DFT results

We ran r²SCAN+rVV10 on a free-standing (-111) film of 6 cation layers cut from monoclinic (P21/c) Hf0.5Zr0.5O2 (Hf and Zr in alternate planes, bare, doped with 1 N for O and 1 F for O per 44 Å² cell, dopants in the second cation layer) (remark: not checked against measurements) and found that its shortest distance from F to N is 2.54 Å and its mean change in the bond vectors far from the dopants is 0.00 Å.